Simulation summary

DFT-HSE06 run on wurtzite aluminum nitride (space group P63mc), pair made of Ge substituting for Al and a vacant N site (Ge_Al–Va_N), charge +1, spin 1/2, about Cs symmetry, nucleus: Al with 4 N at 1.88 to 1.90 Å, 6.17 Å from the atom with the most spin, mean of 2 alike (remark: the isotropic part lacks core polarization) finished: smallest-magnitude principal value of the ²⁷Al hyperfine tensor = 9.90 MHz, principal ²⁷Al hyperfine coupling of second-largest magnitude = 9.94 MHz, largest-magnitude principal component of A(²⁷Al) = 13.9 MHz
rev-vdW-DF2 run on CH3O on Ir(211) at an initial Cp coverage of 1.6 nm⁻², slab cell with a surface area of 1.82 nm² finished: closest O(ads)–Ir(surf) contact = 2.10 Å, adsorbate C–H bond length = 1.10 Å, adsorbate C–O bond length = 1.44 Å
r²SCAN+rVV10 on rev-vdW-DF2 geometries run on clean copper (110) surface, ordered monolayer of the phosphonic acid C10H6F17O3P (R-PO(OH)2 → RPO3H* + ½ H2, R = 1H,1H,2H,2H-perfluorodecyl), areal density 2.79 nm⁻², 1-molecule supercell (remark: not checked against measurements; a thicker slab binds a little more weakly) finished: energy change per molecule on reaction of the gas with the uncoated surface (negative if energy is released) = -3.06 eV
PBEsol on r²SCAN+rVV10 geometries run on (001)-oriented polar orthorhombic ZrO2 (space group Pca2_1) between short-circuited nitrogen-terminated HfN(111) electrodes, 8-cation-layer film, NaCl-type HfN coherently strained to it, single domain, atomically abrupt interfaces, cubic fluorite as the polarization reference (remark: the same calculation in HSE06 missed its lab check; an electrode reconstructed) finished: electron barrier height for polarization directed away from the interface = 1.73 eV, electron barrier Φ_e at the interface with positive bound polarization charge = 1.88 eV, Schottky barrier for holes Φ_Bp (P away from the contact) = 2.12 eV, φ_Bp at the interface where P points from the film into the electrode = 1.97 eV